{"formula": "Si dangling bond (backed by three O) with B in place of the Si near the interface of SiO2 on Si(110)", "case": "4.3 Å into the amorphous SiO2 from interface 2", "xc": "HSE06 hybrid DFT", "remark": "one site in one model; shallow levels aren't counted", "thermodynamically stable charge state across the entire band gap of Si [e]": 0.00}
{"formula": "missing O atom near the interface of a Si₄O₅N₂ film on Si(001)", "case": "3.4 Å into the amorphous Si4O5N2 from interface 2, at a site bonded to 2 Si", "xc": "r2SCAN meta-GGA", "remark": "one site in one model; shallow levels aren't counted", "thermodynamically stable charge state across the entire band gap of Si [e]": 0.00}